DFT results

1. monoclinic ZrO2, space group P21/c, doped with gadolinium (6.25% of cation sites) and containing 1.56% compensating oxygen vacancies, epitaxially strained to the (001) plane of the polar phase at -2% biaxial strain, in its own lowest-energy orientation, single Zr30Gd2O63 SQS: r2SCAN+rVV10 volume per cation site 34.57 Å³, mean in-plane stress (positive if tensile) -9.7 GPa
2. MoClBr⁻ + Br dissociation channel of isolated MoClBr2⁻: ωB97M-V//ωB97X-D3(BJ) (remark: not checked against measurements) dissociation energy at 0 K 3.43 eV